crystal & symmetry & method & remark & result \\
\hline
Zn$_5$PtZr & P4/mmm, No. 123 & r²SCAN & metallic, and in good metals electrons carry most of the heat & bulk over shear modulus 2.30; longitudinal sound speed 4.54 km/s; transverse sound speed 2.38 km/s; mean sound speed 2.66 km/s; Debye temperature 310 K; minimum lattice thermal conductivity 0.79 W/(m K) \\
Mg2NbPt3Sb3 & Cc & r²SCAN & - & energy above hull 0.0 meV/atom; cohesive energy 4.60 eV/atom; density 9.74 g/cm³; formation energy with spin-orbit coupling -0.751 eV/atom \\
Ga$_4$AuMg$_5$ & P4/mmm, No. 123 & r²SCAN & - & interband ε2 (3 eV) 11; interband ε2 (5 eV) 1.6 \\
InRh$_2$Ta$_2$Sb & I$\bar{4}$2d, No. 122 & HSE & - & calculated band gap 1.3 eV \\
TlPbBr3 & R3c & r2SCAN+rVV10 & - & volume 37 Å³ per atom \\
Ga$_2$Au$_4$La$_3$ & C2/m, No. 12 & r²SCAN & - & absorption of a small sphere in water (400 to 700 nm) 25 μm²/μm³; absorption of a small sphere in water (700 to 1350 nm) 5.4 μm²/μm³ \\
MgAuIn & P-62m & r²SCAN & - & nearest neighbours (Mg–Au) 2.76 Å; nearest neighbours (Au–In) 2.92 Å \\
Sn$_3$RhLa$_3$ & C2/m, No. 12 & r²SCAN & - & shear modulus 27.4 GPa; Young's modulus 72.4 GPa; Poisson ratio 0.32; density 7.24 g/cm³; hydrostatic bulk modulus 67.5 GPa; universal anisotropy index 0.38 \\
LaCN$_2$Br & P2$_1$/m, No. 11 & r²SCAN & - & calculated least direct gap 3.81 eV \\
ZnLaCa$_2$ & P4mm, No. 99 & r²SCAN & - & resistivity times mean free path along worst axis 310 ×10⁻¹⁶ Ω m² \\
InLa$_3$K$_4$O$_8$ & R$\bar{3}$m, No. 166 & r2SCAN shifted to the HSE06 gap & - & refractive index at long wavelengths 1.86; electronic permittivity 3.46; refractive index at 589 nm 1.90; birefringence at long wavelengths 0.095; birefringence at 589 nm 0.106; Abbe number 31 \\
V$_2$Pd$_3$S$_8$ & Pbam, No. 55 & r²SCAN & - & mean Bader charge (Pd) 0.35 e; mean Bader charge (V) 1.58 e; mean Bader charge (S) -0.53 e \\